Simulation summary

Crystal, Symmetry, System, Functional, Result
PdCoFe2, Pmmm, -1% biaxial strain in the (010) plane, DFT-PBEsol, longest Co–X distance (X = first-shell neighbor) 2.907 Å; perpendicular strain ε⊥ along the (010) normal 1.588 %
CoIr2Ru3, C2/m, -1% biaxial strain in the (100) plane, DFT-PBEsol, longest Co–X distance (X = first-shell neighbor) 2.680 Å; perpendicular strain ε⊥ along the (100) normal 0.591 %